Calculated properties

1. 3C-SiC, Br-for-C substitution, q = +3, no scattering by free electrons or holes: r²SCAN + T-matrix and Boltzmann transport (remark: this method missed its lab check on dopants that give free carriers; the defect's scattering is probably a little low; may not be converged in the phonon mesh) lattice thermal conductivity at 300 K (1e17 defects/cm³) 502 W/(m K), lattice thermal conductivity at 300 K (1e18 defects/cm³) 477 W/(m K), lattice thermal conductivity at 300 K (1e19 defects/cm³) 378 W/(m K), lattice thermal conductivity at 300 K (1e20 defects/cm³) 204 W/(m K)
2. C (space group #227), substitutional H impurity, net charge -1, 2 unpaired e⁻, H relaxes away from the ideal site, 1E20 defects/cc, no scattering by free electrons or holes: r²SCAN + T-matrix and Boltzmann transport (remark: this method missed its lab check on dopants that give free carriers; leaves out scattering by the defect's spin or reorientation) lattice thermal conductivity at 300 K (free paths limited by boundaries to 20 nm) 62.6 W/(m K), lattice thermal conductivity at 300 K (free paths limited by boundaries to 100 nm) 169 W/(m K), lattice thermal conductivity at 300 K (free paths limited by boundaries to 1000 nm) 371 W/(m K)
3. zincblende BP: HSE06 (partly with r²SCAN force constants) + Boltzmann transport (3- and 4-phonon and isotope scattering) (remark: only informally compared with measurements) lattice thermal conductivity at 300 K (free paths limited by boundaries to 20 nm) 35.2 W/(m K), lattice thermal conductivity at 300 K (free paths limited by boundaries to 100 nm) 112 W/(m K), lattice thermal conductivity at 300 K (free paths limited by boundaries to 1000 nm) 305 W/(m K)
4. alpha-Al2O3, interstitial Mg, charge state +2, free-carrier scattering neglected, defect concentration 1 × 10²⁰ cm⁻³, directionally averaged: PBEsol (partly with r²SCAN force constants) + T-matrix and Boltzmann transport (remark: the same calculation in r2SCAN missed its lab check on dopants that give free carriers; the defect's scattering is probably a little low) lattice thermal conductivity at 300 K (free paths limited by boundaries to 20 nm) 10.4 W/(m K), lattice thermal conductivity at 300 K (free paths limited by boundaries to 100 nm) 16.8 W/(m K), lattice thermal conductivity at 300 K (free paths limited by boundaries to 1000 nm) 25.0 W/(m K)
5. Si, substitutional Zn impurity, [defect] = 1×10²⁰ cm⁻³, q = -2, ignoring scattering from mobile carriers: r²SCAN + T-matrix and Boltzmann transport (remark: this method missed its lab check on dopants that give free carriers) lattice thermal conductivity at 300 K (free paths limited by boundaries to 20 nm) 13.3 W/(m K), lattice thermal conductivity at 300 K (free paths limited by boundaries to 100 nm) 25.9 W/(m K), lattice thermal conductivity at 300 K (free paths limited by boundaries to 1000 nm) 43.3 W/(m K)
6. Ge, substitutional vanadium impurity, defect conc. 1E20/cm3, q = -1, 2 unpaired e⁻, excl. free-carrier scattering: PBEsol (partly with r²SCAN force constants) + T-matrix and Boltzmann transport (remark: the same calculation in r2SCAN missed its lab check on dopants that give free carriers; leaves out scattering by the defect's spin or reorientation; from a small supercell, whose images affect the defect strongly; the host's gap nearly or wholly closes in this functional) lattice thermal conductivity at 300 K (with only the defect's mass change) 48.7 W/(m K), lattice thermal conductivity at 300 K (with only the defect's force-constant change) 29.9 W/(m K)
7. ZnInGaO4 (space group #160), Fe-for-Zn substitution, ordered cell, q = +1, 5 unpaired spins, no phonon-electron scattering, n_def = 1e20 cm⁻³, isotropic average: PBEsol (partly with r²SCAN force constants) + T-matrix and Boltzmann transport (remark: the same calculation in r2SCAN missed its lab check on dopants that give free carriers; the defect's scattering is probably a little low; leaves out scattering by the defect's spin or reorientation; the real, disordered material conducts heat much less well) lattice thermal conductivity at 300 K (free paths limited by boundaries to 20 nm) 5.24 W/(m K), lattice thermal conductivity at 300 K (free paths limited by boundaries to 100 nm) 9.32 W/(m K), lattice thermal conductivity at 300 K (free paths limited by boundaries to 1000 nm) 15.9 W/(m K)
8. AlN, Cl-for-N substitution, isotropic average, 1×10²⁰ cm⁻³ neutral defects, Cl displaced from the lattice site after relaxation: r²SCAN + T-matrix and Boltzmann transport (remark: this method missed its lab check; the change in the bonds probably reaches beyond the atoms calculated) lattice thermal conductivity at 300 K (with only the defect's mass change) 271 W/(m K), lattice thermal conductivity at 300 K (with only the defect's force-constant change) 102 W/(m K)
9. beta-Si3N4 (space group #176), Y-for-Si substitution, charge state -1, free-carrier scattering neglected, defect concentration 1 × 10²⁰ cm⁻³, directionally averaged: r²SCAN + T-matrix and Boltzmann transport (remark: this method missed its lab check on dopants that give free carriers; this method makes the pure crystal's conductivity far too high) lattice thermal conductivity at 300 K (with only the defect's mass change) 105 W/(m K)
10. wurtzite GaN (space group P63mc), Pb on Ga's site, charge +1, no free-carrier scattering, 1e20 defects/cm³, averaged over directions: PBEsol (partly with r²SCAN force constants) + T-matrix and Boltzmann transport (remark: the same calculation in r2SCAN missed its lab check on dopants that give free carriers; from a small supercell, whose images affect the defect strongly) lattice thermal conductivity at 300 K (with only the defect's mass change) 101 W/(m K)
11. beta-Ga2O3, O vacancy, 3-fold O site (2 Ga_oct neighbors), q = +2, no phonon-carrier scattering, n_def = 1e20 cm⁻³, b < c < a cell setting: HSE06 (partly with r²SCAN force constants) + T-matrix and Boltzmann transport (remark: the same calculation in r2SCAN missed its lab check on dopants that give free carriers; the defect's scattering is probably a little low; a lower structure may have been missed; this charge state may not be the stable one) lattice thermal conductivity at 300 K (along a) 9.07 W/(m K), lattice thermal conductivity at 300 K (along b) 13.7 W/(m K), lattice thermal conductivity at 300 K (perpendicular to a and b) 12.0 W/(m K)